Simulation summary

We ran DFT (PBEsol) on a (110)-oriented film of Mg2 Mn1 S6 Sc2 (about 10 Å thick (on the ordered crystal's own axes), with O for the outermost S) and found that its mean distance to the nearest neighbour is 2.277 Å, its height between the outermost atoms is 8.731 Å and its distance from a replaced site to the nearest atom of the rest of the film is 1.914 Å.